DFT results

compound  system  method  highest harmonic vibrational frequency [cm⁻¹]
[Sr(C$_{2}$H$_{5}$O$_{7}$P$_{2}$)(H$_{2}$O)$_{7}$]⁻ in aqueous solution  dodecahedral, singlet, ligand bound by 1 phosphoryl O, protonated at alcohol O and phosphoryl O; ligand, in any protonation state: 1-hydroxyethane-1,1-diphosphonate  B3LYP-D4/C-PCM with no outer waters  3851
aqueous [Mg(C2O4)(OH)(H2O)3]⁻  octahedral, singlet, ligand bound by 2 carboxyl O; ligand, in any protonation state: oxalate  B3LYP-D4/C-PCM with no outer waters  3841
aqueous [Co(C2H3N3)2(H2O)4]³⁺  octahedral, singlet, ligand bound by 2 ring N, protonated at ring N ×2; ligand, in any protonation state: 1,2,4-triazole  B3LYP-D4/C-PCM with no outer waters  3771
[Ce(C$_{2}$HO$_{4}$)(H$_{2}$O)$_{8}$]³⁺ in aqueous solution  capped square antiprismatic, singlet, ligand bound by 1 carboxyl O, protonated at carboxyl O; ligand, in any protonation state: oxalate  B3LYP-D4/C-PCM with no outer waters  3821
aqueous [Zn(CH2N5)(OH)(H2O)3]  distorted trigonal bipyramidal, singlet, ligand bound by 1 ring N; ligand, in any protonation state: 5-aminotetrazolate  B3LYP-D4/C-PCM with no outer waters  3830
[Mn(H$_{3}$SiO$_{4}$)(OH)(H$_{2}$O)$_{4}$] (solvent: water)  octahedral, sextet, ligand bound by 1 O, protonated at O ×3; ligand, in any protonation state: silicate  B3LYP-D4/C-PCM with no outer waters  3836
aqueous [Pt(NH3)3(OH)]⁺  square planar, singlet  B3LYP-D4/C-PCM with no outer waters  3800
[Ge(C$_{6}$H$_{5}$O$_{7}$)]⁻ in aqueous solution  distorted trigonal pyramidal, singlet, ligand bound by 1 alcohol O and 2 carboxyl O, protonated at carboxyl O; ligand, in any protonation state: citrate  B3LYP-D4/C-PCM with no outer waters  3156